{"compound": "Cu substituting for Al at the coincidence interface of Al3Sc(111) with N-terminated WC-type TaN(0001)", "system": "ground-state solute site, one solute per 0.87 nm² of interface, lattice-matched at 1:4 surface cells with a 0° twist, TaN strained by -1.6% and -1.6%", "method": "DFT (r2SCAN)", "remark": "an idealized interface, with no sites tried inside the TaN", "closest Cu-Sc separation at the solute atom [Å]": 2.76, "closest Cu-Al separation at the solute atom [Å]": 2.79, "closest Cu-N separation at the solute atom [Å]": 3.81, "Voronoi cell volume of the Cu solute [Å3]": 16.6}